compound  space group  case  theory  remark  E_form [eV/atom]  experimental value
orthorhombic Pb2CGe  No. 31  -  PBE+D3  doubtful: it includes the strain energy of another functional's geometry  0.96  -
hexagonal ScGaO3  No. 194  -  PBE  -  -2.68  -
Ta4RuS8  P-3m1  -  PBE  doubtful: it includes the strain energy of another functional's geometry  -0.95  -
Ag2Cu2PCl  P4mm  -  LDA  -  0.03  -
monoclinic Ge2Sn4S3Se3  No. 10  -  MACE-MPA-0 (machine-learned potential)  -  -0.33  -
rhombohedral NaTiNI  No. 160  -  PET-OMat-S (machine-learned potential)  -  -0.73  -
trigonal VSnS4  No. 156  -  LDA  doubtful: it includes the strain energy of another functional's geometry  -0.74  -
tetragonal CaGeSn2O6  No. 123  -  r²SCAN  -  -1.73  -
monoclinic ordered In0.4Sc0.6N  No. 12  -  WC  doubtful: it includes the strain energy of another functional's geometry  -1.15  -
InAuAl2P4  Pmm2  -  PET-OMAD-S (machine-learned potential)  -  -0.21  -
monoclinic K2Fe3SnF12  No. 12  -  PBE+U  -  -2.77  -
rhombohedral Ti3V2CN4  No. 166  -  LDA  -  -1.70  -
orthorhombic LiMgP  No. 62  -  PBEsol  -  -0.75  -
hexagonal NbWMoC3  No. 187  P-6m2 atomic arrangement with 0% mixed pairs  PBEsol  -  -0.22  -
TaNbN2  P3m1  -  PBE  -  -0.78  -
orthorhombic NbSi2O6  No. 21  -  SevenNet-l3i5 (machine-learned potential)  -  -2.54  -
Sr3CoMnO6  R-3c  -  PBE+U  -  -2.49  -
LiPt2Ge  Fm-3m  -  SevenNet-l3i5 (machine-learned potential)  -  -0.55  -
orthorhombic NiCu  No. 65  -  LDA  doubtful: it includes the strain energy of another functional's geometry  0.11  -
monoclinic PbSn2  No. 3  -  PET-MAD-S 1.6 (machine-learned potential)  -  0.12  -
SnHfO2S  P4/mmm  -  PBEsol  -  -1.92  -
trigonal In3Ga2AlAs6  No. 156  -  PBEsol  -  -0.24  -
monoclinic ordered Ga0.5Al0.5Sb  No. 8  -  PET-OMat-S+D3(BJ) (machine-learned potential)  -  -0.07  -
trigonal Sn2Si4C3Ge3  No. 156  -  rev-vdW-DF2  -  0.42  -
chalcopyrite ZnGeAs2  I-42d  -  PBEsol  doubtful: it includes the strain energy of another functional's geometry  -0.11  formation enthalpy = -73.2 kJ/mol
In3GaSe3S  P3m1  -  SevenNet-0+D3(BJ) (machine-learned potential)  -  -0.53  -
Ca3SnNb2O9  P-3m1  -  PBEsol  -  -2.59  -
trigonal La2ScIn9  No. 164  -  SevenNet-l3i5 (machine-learned potential)  -  -0.44  -
NbTiSe4  Pmn21  -  PBEsol  -  -0.86  -
hexagonal NaZnP  No. 186  -  BLYP  -  -0.52  -
hexagonal Sc2AlBi3  No. 187  -  PBEsol  doubtful: it includes the strain energy of another functional's geometry  -0.29  -
trigonal WReSe2Te2  No. 156  -  MACE-MPA-0 (machine-learned potential)  doubtful: it includes the strain energy of another functional's geometry  -0.10  -